formula & case & method & remark & result \\
\hline
OH-terminated amorphous HfO2 (6.7 OH nm⁻²) & HfCl4 adsorbed on a full inhibitor layer of trichloro(propyl)silane (bound by Si(nPr)Cl3 + H* → SiC3H7Cl2* + HCl; 2.5 per nm²), less one molecule per cell,, 1.19 nm² cell & transition-state theory on ωB97M-V//r2SCAN+rVV10 & not checked against measurements; one patch of a glass that a learned potential made; with estimated vibrations & Arrhenius activation energy of molecular desorption at 250 °C 2.16 eV; log10 of the rate constant for non-dissociative desorption in s⁻¹ at 150 °C -7.3; log10 of the rate constant for non-dissociative desorption in s⁻¹ at 250 °C -2.4; log10 of the rate constant for non-dissociative desorption in s⁻¹ at 350 °C 0.9 \\
pristine (100) surface of TiN & reaction C4H10N* → C4H8 + NH2* at a full inhibitor layer of butylamine (bound by BuNH2 → C4H10N* + ½ H2; 5.6 per nm²), 1.78 nm² cell & transition-state theory on rev-vdW-DF2//r2SCAN+rVV10 & r2SCAN+rVV10 missed its lab check on layers' densities and losses; with estimated vibrations & lg(r_net / s⁻¹) per site, competing pathways excluded, T = 150 °C -14.4; lg(r_net / s⁻¹) per site, competing pathways excluded, T = 250 °C -9.2; lg(r_net / s⁻¹) per site, competing pathways excluded, T = 350 °C -5.7; lg(r_net / s⁻¹) per site, competing pathways excluded, T = 450 °C -3.2 \\